First-principles data

- a free-standing (010) film of 6 cation layers cut from monoclinic (P21/c) HfO2, with 2 × (O added as a peroxide) on each face per 26 Å² cell: r²SCAN+rVV10 (remark: not checked against measurements; the k-mesh can miss a band edge) ionisation energy (mean of both faces) 7.76 eV, electron affinity (mean of both faces) 3.92 eV, calculated band gap (counting any surface states) 3.8 eV
- vacuum-separated Hf₀.₅Zr₀.₅O₂ (001) slab containing 3 cation layers and constructed from the monoclinic structure (space group P21/c), Hf and Zr in alternate planes, bare: one-shot HSE06 on r²SCAN+rVV10 orbitals and geometries (remark: not checked against measurements; it may have no barrier to the lower form; only metastable; the k-mesh can miss a band edge) ionisation energy (face with the higher vacuum level) 8.14 eV, ionisation energy (face with the lower vacuum level) 7.85 eV, electron affinity (face with the higher vacuum level) 2.93 eV, electron affinity (face with the lower vacuum level) 2.65 eV, calculated band gap (counting any surface states) 5.2 eV
- free-standing rutile (P42/mnm) TiO₂(001) slab with 10 cation layers, 2×2 cell, with 8 H2O taken up on each face per 84 Å² cell: one-shot HSE06 on r²SCAN+rVV10 orbitals and geometries (remark: not checked against measurements; sensitive to the arrangement of H; the k-mesh can miss a band edge) ionisation energy (mean of both faces) 6.85 eV
- vacuum-separated ZrO₂ (1̄11) slab containing 5 cation layers and constructed from the monoclinic structure (space group P21/c), with 2 × (O replaced by 2 F) on each face per 44 Å² cell: one-shot HSE06 on r²SCAN+rVV10 orbitals and geometries (remark: this method missed its lab check; the k-mesh can miss a band edge) ionisation energy (from the bulk band edge, face with the higher vacuum level) 9.76 eV, ionisation energy (from the bulk band edge, face with the lower vacuum level) 8.97 eV
- isolated GaN(100) slab of 4 cation planes built from the B1 (Fm-3m) phase, bare: HSE06 on r²SCAN+rVV10 geometries (remark: not checked against measurements; the k-mesh can miss a band edge) ionisation energy (mean of both faces) 5.12 eV, electron affinity (mean of both faces) 3.66 eV, calculated band gap (counting any surface states) 1.4 eV
- (2̄01)-oriented freestanding β-Ga₂O₃ (C2/m) film 6 cation layers thick, indexed on a 12.2 × 3.0 × 5.8 Å cell, 2×1 cell, with 2 H2O taken up on each face per 45 Å² cell: one-shot HSE06 on r²SCAN+rVV10 orbitals and geometries (remark: this method missed its lab check; sensitive to the arrangement of H; the k-mesh can miss a band edge) ionisation energy (from the bulk band edge, mean of both faces) 8.84 eV
- free-standing wz-ZnO(112̄0) (bulk space group P6_3mc, thickness of 10 cation layers), with 3 HF taken up on each face per 29 Å² cell: r²SCAN+rVV10 (remark: not checked against measurements; sensitive to the arrangement of H; the k-mesh can miss a band edge) ionisation energy (mean of both faces) 6.90 eV, electron affinity (mean of both faces) 5.29 eV, calculated band gap (counting any surface states) 1.6 eV
- 8-cation-layer α-Al₂O₃(0001) slab (corundum, R3̄c) in vacuum, indexed on a 4.8 × 4.8 × 13.0 Å cell, with 2 HF taken up on each face per 20 Å² cell: r²SCAN+rVV10 (remark: the same calculation in HSE06 missed its lab check; sensitive to the arrangement of H; the k-mesh can miss a band edge) ionisation energy (from the bulk band edge, face with the higher vacuum level) 7.35 eV, ionisation energy (from the bulk band edge, face with the lower vacuum level) 5.86 eV
- free-standing rutile (P42/mnm) SnO₂(110) slab with 4 cation layers, 2×1 cell, with 2 × (O replaced by 2 F) on each face per 43 Å² cell: r²SCAN+rVV10 (remark: the same calculation in HSE06 missed its lab check; the k-mesh can miss a band edge) ionisation energy (from the bulk band edge, mean of both faces) 9.88 eV